Calculated properties

FrICl2 [R-3m, No. 166] by LAK => hole mass (harmonic mean over directions) 1.698 m_e